Calculated properties

r²SCAN predicts that HfFeAl (Amm2) (remark: the magnetic order is undecided) has a largest atomic moment of 2.42 μB, a magnetisation of 0.00 T, a size of the spin polarisation at Fermi level of 0.00 % and a lead of parallel spins over the best other order of -8 meV per magnetic atom.

r²SCAN predicts that PbRe2O6 (R-3m) (remark: the magnetic order is undecided) has a largest atomic moment of 0.44 μB, a magnetisation of 0.00 T, a size of the spin polarisation at Fermi level of 0.00 % and a lead of parallel spins over the best other order of -5 meV per magnetic atom.

r²SCAN gives La8GeP5 (I-4) a largest atomic moment of 0.04 μB, a magnetisation of 0.02 T and a size of the spin polarisation at Fermi level of 3 %.